Computed values

| formula | symmetry | case | method | bonds cut per unit area of the cleavage plane [per nm²] | longitudinal modulus along the plane normal [GPa] |
|---|---|---|---|---|---|
| Ti₂N | P4₂/mnm, no. 136 | brittle cleavage parallel to the (001) crystallographic plane, anti-rutile-type structure, cut between atomic planes 1.51 Å apart, with Ti and N outermost on both sides | r2SCAN meta-GGA | 16.4 | 464 |
| AlN | F4̄3m, no. 216 | brittle cleavage parallel to the (100) crystallographic plane, cut between atomic planes 1.09 Å apart, with N outermost on one side and Al on the other | r2SCAN meta-GGA | 21.0 | 310 |